Calculated properties

Formula; Case; Method; Remark; Mean bond length of F bound to 1 cation (at the polarization's negative face) [Å]; Mean Bader charge of F bound to 1 cation (at the polarization's negative face) [e]; ⟨M–O⟩ bond length of 3-coordinated O at the negative polar (P⁻) termination [angstrom]; Average net Bader charge of O with 3 cation neighbors at the P− surface [e]
polar o-phase (Pca21) Hf0.5Zr0.5O2 (101) film with 8 layers of metal ions and vacuum on both sides; polar axis c, Hf and Zr in alternate planes, with 1 × (O replaced by N on the positive face and O replaced by F on the negative face) per 37 Å² cell; r2SCAN+rVV10; not checked against measurements; 1.91; -0.71; 2.12; -1.31